First-principles data

| crystal | symmetry | method | ΔE(VB1–VB2) [eV] |
|---|---|---|---|
| C₁₄H₈O₄ | P2₁/c, #14 | r²SCAN+rVV10 | 0.00 |
| Bi₁₄CrO₂₄ | P1, #1 | r²SCAN | 0.00 |
| Cs₂KAu₃As₂ | R3̄m, #166 | r²SCAN+rVV10 | 0.09 |
| MnAlSi | Pnma, #62 | r²SCAN | 0.00 |
| AcRh(AsO₄)₂ | C2/m, #12 | r²SCAN | 0.56 |
| C3H10BF4N | P21/m | r²SCAN+rVV10 | 0.00 |
| LiScOSe | I4̄m2, #119 | r²SCAN | 0.59 |
| TlLuTe2 | R-3m | r²SCAN+rVV10 | 0.90 |
| Cs2CeCl6 | Fm-3m | r²SCAN+rVV10 | 0.00 |
| NaZnMoO₄(OH) | Pnma, #62 | r²SCAN | 0.00 |
| Na₃Sc(BO₃)₂ | P2₁/c, #14 | r²SCAN | 0.00 |
| Tl₃V₅O₁₄ | P31m, #157 | r²SCAN | 0.00 |
| Zn₄OF₆ | P6₃mc, #186 | r²SCAN | 0.00 |
| Li₂AsHS₄ | Pmn2₁, #31 | r²SCAN | 0.20 |
| C19H14N2O3 | P-1 | r²SCAN+rVV10 | 0.00 |
| NaSmMgCl₆ | P3̄1c, #163 | r²SCAN+rVV10 | 0.02 |